{"formula": "SiF* → F* + Si* on Ir(211)", "xc": "harmonic transition-state theory on optB88-vdW//rev-vdW-DF2", "remark": "the same calculation in rev-vdW-DF2 missed its lab check on barriers", "log10 of the forward rate constant in s⁻¹ (200 °C)": -7.0, "log10 of the forward rate constant in s⁻¹ (300 °C)": -3.5, "log10 of the forward rate constant in s⁻¹ (400 °C)": -1.0, "log10 of the backward rate constant in s⁻¹ (300 °C, per site at unit coverages)": 6.8}
{"formula": "beta-silicon nitride", "case": "Si-site Pd, in its lowest form at each charge", "xc": "HSE", "remark": "the spin is unsure; the supercell may bias an open shell's anisotropy; not checked against measurements", "change in formation energy at a hydrostatic volume change of -1.5% (charge 0) [meV]": 180, "change in formation energy at a hydrostatic volume change of +1.5% (charge 0) [meV]": -188, "change in formation energy at -2% biaxial strain in the (001) plane (charge 0) [meV]": 218, "change in formation energy at +2% biaxial strain in the (001) plane (charge 0) [meV]": -383, "change in formation energy at -1% strain under uniaxial stress along [100] in the most favourable orientation (charge 0) [meV]": -17, "change in formation energy at +1% strain under uniaxial stress along [100] in the most favourable orientation (charge 0) [meV]": -138}
{"formula": "In-Ga-Zn oxide (amorphous, 1:2:1 metal atomic ratio)", "case": "O atom (neighbours Ga at 1.90 Å (which has 4 O), Zn at 1.99 Å (4 O), In at 2.13 Å (6 O), In at 2.20 Å (6 O)), defect-free, quenched sample 4, 1 eV broadening, energy scale calibrated to ZnO's measured peak", "xc": "LAK with a full core hole on r²SCAN geometries", "remark": "not checked against measurements; a learned potential made the glass", "peak cross-section of the O K-edge absorption (1st of 2 peaks) [Mb]": 1.32, "peak cross-section of the O K-edge absorption (2nd of 2 peaks) [Mb]": 0.79}
{"formula": "O vacancy near the Si(001)/SiO2 boundary (model no. 2)", "case": "5.2 Å into the amorphous SiO2 from interface 1, at a site bonded to 2 Si", "xc": "TASK", "remark": "one site in one model; the same calculation in HSE06 missed its lab check", "effective correlation energy U (charge +1) [eV]": -2.16}
{"formula": "In-Ga-Zn oxide (amorphous, 3:1:1 metal atomic ratio)", "case": "Ga atom (bonded to 5 O; 3.91 Å from the defect) at an O vacancy holding one H (charge +1; as H on metal; the missing O was bonded to 2 In and 1 Zn; nearest metals In at 1.8 Å, Zn at 1.9 Å, In at 2.1 Å, In at 3.3 Å and Zn at 3.4 Å)", "xc": "HSE06 on r²SCAN geometries", "remark": "such values missed their lab check; a learned potential made the glass; includes a lasting rearrangement of the glass", "quadrupole coupling C_Q of ⁷¹Ga [MHz]": 18.5}
{"formula": "monoclinic ZrO2", "sg": "P21/c", "case": "Si on Zr's site, charge -1, spin 1/2, about C1 symmetry, nucleus: O with 1 Si at 1.69 Å and 2 Zr at 2.15 to 2.16 Å, 1.69 Å from the atom with the most spin", "xc": "DD-PBE0 on HSE06 geometries", "isotropic ¹⁷O hyperfine coupling a [MHz]": -30.6, "axial ¹⁷O hyperfine coupling b (A∥ = a + 2b) [MHz]": -8.07, "quadrupole coupling eQVzz/h of ¹⁷O [MHz]": 2.37, "net spin on the atom (in its Voronoi cell) [electrons]": 0.047}
{"formula": "H3PO4-promoted Si–N hydrolysis of the silicon nitride model cluster Si(NHSiH3)2(NH2)-NH2 in water", "case": "3 further explicit waters, etchant at 1 mol/L, associative path", "xc": "ωB97M-V/C-PCM//B3LYP-D4", "remark": "this method missed its lab check", "Gibbs energy of the third intermediate relative to the separated reactants (adduct, 25 °C) [kJ/mol]": -5.9, "Gibbs energy of the fourth transition state relative to the separated reactants (H transfer, 25 °C) [kJ/mol]": -7.6, "Gibbs energy of the fourth intermediate relative to the separated reactants (adduct, 25 °C) [kJ/mol]": -27.1, "Gibbs energy of the fifth transition state relative to the separated reactants (Si-O breaks, 25 °C) [kJ/mol]": 15.3, "Gibbs energy of the fifth intermediate relative to the separated reactants (adduct, 25 °C) [kJ/mol]": -24.5, "Gibbs energy of the sixth transition state relative to the separated reactants (Si-N breaks, 25 °C) [kJ/mol]": -9.4}
{"formula": "H_i in a-In-Ga-Zn-O (In:Ga:Zn = 5:1:6)", "case": "162-atom sample no. 7", "xc": "HSE06 (relaxed in HSE06) + transition-state theory with r²SCAN prefactors", "remark": "a learned potential made the glass; the activation energy is too high, to judge by measurements", "activation energy of the defect's diffusivity (charge +1, 100 to 400 °C) [eV]": 1.10, "log10 of the diffusivity's Arrhenius prefactor in cm²/s (charge +1, 100 to 400 °C)": -1.5}
{"formula": "wurtzite gallium nitride", "case": "interstitial Au", "xc": "DD-RSH-CAM", "remark": "a lower state may be missing; this method missed its lab check", "highest stable charge [e]": 1, "lowest stable charge [e]": 0.00}
{"formula": "single gas-phase pair of neutral Ag and Hf atoms", "case": "lowest electronic state found", "xc": "scalar-relativistic r²SCAN", "energy of the next electron configuration found above the lowest (1 Å apart) [eV]": 0.76, "energy of the next electron configuration found above the lowest (1.1 Å apart) [eV]": 0.50, "energy of the next electron configuration found above the lowest (1.2 Å apart) [eV]": 0.14, "energy of the next electron configuration found above the lowest (1.3 Å apart) [eV]": 0.03, "energy of the next electron configuration found above the lowest (1.4 Å apart) [eV]": 0.02, "energy of the next electron configuration found above the lowest (1.5 Å apart) [eV]": 0.02}
{"formula": "bare Ru(0001) versus amorphous HfO2 with 6.7 OH per nm²", "case": "initial uptake of tetrakis(dimethylamido)hafnium after the inhibitor hexamethyldisilazane (100 Pa; a full layer wherever it stays), precursor at 10 Pa", "xc": "transition-state theory on r²SCAN+rVV10 (no better than guessing on published processes)", "remark": "this method missed its lab check on sticking probabilities; first steps on ideal surfaces, not a film's selectivity; one patch of a glass that a learned potential made; this approach missed its lab check on selectivity", "log10 of the uptake rate on Ru(0001) over that on HfO2 (150 °C)": -5.3, "log10 of the uptake rate on Ru(0001) over that on HfO2 (250 °C)": -6.3, "log10 of the uptake rate on Ru(0001) over that on HfO2 (350 °C)": -7.0}
{"formula": "TaC", "sg": "Fm-3m", "case": "H migration by the interstitial mechanism, no tunneling, under 1 bar of H2, as if the solution stayed dilute and no compound formed", "xc": "RPBE + harmonic transition-state theory on rescaled r²SCAN geometries and vibrations", "remark": "not checked against measurements", "log10 of the permeability in atoms/(m s) (100 °C)": -16.1, "log10 of the permeability in atoms/(m s) (400 °C)": -0.3, "log10 of the permeability in atoms/(m s) (800 °C)": 7.1}
{"formula": "w-aluminum nitride", "case": "N-site Si, charge 0, spin 1/2, about C1 symmetry, nucleus: Al with 3 N at 1.86 to 1.89 Å and 1 Si at 2.27 Å, 2.27 Å from the atom with the most spin", "xc": "HSE", "quadrupole coupling eQVzz/h of ²⁷Al [MHz]": 6.10, "field-gradient asymmetry η": 0.52, "net spin on the atom (in its Voronoi cell) [electrons]": 0.122, "net s spin on the atom (in its PAW sphere) [electrons]": 0.013, "net p spin on the atom (in its PAW sphere) [electrons]": 0.042, "net d spin on the atom (in its PAW sphere) [electrons]": 0.014}
{"formula": "reaction Ru(cyclo[C(C(CH3)2)CHCHC(CH3)CHCH])* → Ru* + cyclo[C(C(CH3)2)CHCHC(CH3)CHCH]* on Ru(0001)", "xc": "harmonic transition-state theory on rev-vdW-DF2", "remark": "this method missed its lab check on barriers; the barrier may be too low, as DFT didn't follow the whole path", "log10 of the forward rate constant in s⁻¹ (200 °C)": 7.6, "log10 of the forward rate constant in s⁻¹ (300 °C)": 8.3, "log10 of the forward rate constant in s⁻¹ (400 °C)": 8.8, "log10 of the backward rate constant in s⁻¹ (300 °C, per site at unit coverages)": 5.0}
{"formula": "otherwise H-terminated Si(001)-2×1", "case": "band of the bend of GeH bonded to Ge and two Si (2 modes per cell) at the reacting site after the step SiH4(g) → SiH3* + H* (at the two atoms of one dimer (bare Ge and bare Ge)), 2.4 nm² cell", "xc": "r²SCAN+rVV10", "remark": "not checked against measurements; this method's intensities are noisy on Si and Ge, and weak ones by twofold or more; the product may have lower forms", "infrared intensity (per cell, field normal to the surface) [km/mol]": 0.7}
{"formula": "tetragonal (P42/nmc) ZrO2 with Yb on 18.8% of the cation sites and compensating vacancies on 4.69% of the O sites", "case": "stress-free, one quasi-random Zr26Yb6O61 cell", "xc": "GGA-PBEsol", "remark": "not checked against measurements; nearer to cubic than to tetragonal", "mean optical permittivity": 5.31}
{"formula": "rutile TiO2 with 2 Al_Ti and 1 V_O per 16-f.u. cell", "case": "lowest arrangement found, (101) film clamped to the lattice of MoO2, space group P1, the ideal rutile cell's axes, single domain at 0 K and fixed strain", "xc": "r²SCAN+rVV10 with PBEsol's Born charges and ε∞", "remark": "this method missed its lab check; the rutile cell can't hold a distortion that may lower it; for one orientation of the dopants; seems to include a switch that may be irreversible; the cell is polar, so this may be a frozen ferroelectric's response; undoped rutile TiO2 comes out much too soft", "permittivity between fields of ±1 MV/cm (normal to the film)": 152, "polarization induced by 1 MV/cm (normal to the film, in the stiffer sense) [μC/cm²]": 8.47, "energy density stored at 1 MV/cm (normal to the film, in the stiffer sense) [J/cm³]": 4.12}
{"formula": "(La,Gd):HfO2, tetragonal P42/nmc, 6.25% La plus 6.25% Gd cation-site substitution with compensating vacancies on 3.12% of O sites", "case": "stress-free, one quasi-random Hf28La2Gd2O62 cell", "xc": "HSE", "remark": "not checked against measurements; the tetragonal cell is distorted, and is tetragonal only on average", "mean optical permittivity": 4.37}
{"formula": "gas-phase dissociative electron attachment e⁻ + GaHMe2 → GaMe2 + H⁻", "xc": "B2GP-PLYP-D3(BJ)//ωB97X-D3(BJ)", "remark": "not checked against measurements", "thermochemical threshold energy at 0 K [eV]": 2.84}
{"formula": "monoclinic hafnia", "case": "Hf-site Si, in its lowest form at each charge", "xc": "DD-r²SCAN", "remark": "the supercell may bias an open shell's anisotropy; not checked against measurements", "slope of the formation energy with tensile biaxial strain in the (001) plane (charge +1, Fermi level at the valence band top) [meV/%]": 225, "slope of the formation energy with tensile strain under uniaxial stress along [100] (charge +1, Fermi level at the valence band top) [meV/%]": 86}
{"formula": "W adatom on a freestanding h-BN monolayer", "xc": "r²SCAN+rVV10", "remark": "the conduction band edge is a weakly bound state; such values missed their lab check", "transition level below conduction band (+1/0) [eV]": 4.01, "transition level below conduction band (0/-1) [eV]": 0.67}
{"formula": "bare tungsten(110)", "case": "tetrakis(dimethylamido)hafnium adsorbed on a full inhibitor layer of butanethiol (bound by BuSH → C4H9* + S* + ½ H2; 2.7 per nm²), 1.48 nm² cell", "xc": "r²SCAN+rVV10", "remark": "not checked against measurements", "molecular adsorption energy (negative if bound) [eV]": -0.90}
{"formula": "aqueous HO2⁻ etch step that breaks the Si-O bond of the SiO2 model cluster Si(OH)2F-OSi(OH)3 but not the etchant's O-O bond", "case": "3 further explicit waters, etchant at 1 mol/L, associative path", "xc": "r²SCAN-D4/SMD//B3LYP-D4", "remark": "this method missed its lab check", "Gibbs energy barrier at 25 °C (largest rise from the reactants or any minimum reached first) [kJ/mol]": 54.3, "log10 of the Eyring rate per bond in s⁻¹ (25 °C, 1 mol/L of etchant)": 3.3}
{"formula": "clean (111) surface of aluminum", "case": "Si atom (in Cl3Si; bonded to 3 Cl, and to Al of the surface) of reacted SiCl4 (split into Cl3Si (on Al) and Cl (on Al)), coverage 0.91 per nm²", "xc": "PBEsol ΔSCF on r²SCAN+rVV10 geometries", "remark": "not checked against measurements; other products may be lower", "core-level Si 2p3/2 binding-energy shift (relative to Si bonded to 4 Cl in gaseous SiCl4, after adding the adsorbate-free surface's work function) [eV]": -4.24}